First-principles data

| Compound | Space group | Functional | Elastic Debye temperature [K] |
|---|---|---|---|
| Cr1 Mo6 Ti1 | Cmmm | GGA-PBEsol | 465.0 |